Simulation summary

| compound | case | functional | remark | harmonic wavenumber (intensity-weighted mean) [cm-1] |
|---|---|---|---|---|
| (2×1)-reconstructed Si(100) surface with each dimer capped by one NH₂ and one H and all NH₂ on the same side of the row | band of the rock of CH3 bonded to Si (the 2nd highest in wavenumber of 3 such; 2 modes per cell) at the reacting site after the step N-H* + SiMe3(NMe2) → N-SiMe3* + HNMe2, 1.2 nm² per periodic cell | DFT (PBEsol) | the product may have lower forms | 733 |